| Formula | Space group | Functional | Result |
|---|---|---|---|
| InB2PAs2 | P3m1 | DFT-LDA | calculated band gap 0.00 eV |
| rhombohedral zinc silicon nitride | R-3m | WC | mean electron mass 0.43 electron masses |